When a complex of a substitutional Zn atom and an O interstitial in diamond cubic silicon (Fd-3m, cubic) (q = 0) is calculated with DFT-r2SCAN (remark: such values missed their lab check; one k-point can split like atoms by about 0.3 eV; the frozen core may make Si's shifts 10 to 20% too large), the mean initial-state Si 2p binding energy shift of 2 atoms at 2.2 Å from the defect centre, relative to the pristine crystal is 1.08 eV, the mean initial-state Si 2p binding energy shift of 2 atoms at 2.8 Å from the defect centre, relative to the pristine crystal is -0.61 eV, the mean initial-state Si 2p binding energy shift of 2 atoms at 3.6 Å from the defect centre, relative to the pristine crystal is 0.31 eV, the mean initial-state Si 2p binding energy shift of 4 atoms at 3.8 Å from the defect centre, relative to the pristine crystal is -0.04 eV, the mean initial-state Si 2p binding energy shift of 4 atoms at 4.1 Å from the defect centre, relative to the pristine crystal is -0.11 eV and the mean initial-state Si 2p binding energy shift of 2 atoms at 4.4 Å from the defect centre, relative to the pristine crystal is -0.01 eV.